Calculations on Co6SnO8 (I4/mmm) with PBE+U yield a V/N of 13.8 Å^3/atom.
Calculations on C2N2Se3 (Pnma, #62) (with the lattice vectors of C2N2S3) with SevenNet-l3i5+D3(BJ) (machine-learned potential) (remark: doubtful: it relaxed to a cell whose proportions differ from the given one's by over 8%) yield a K0 of 26 GPa.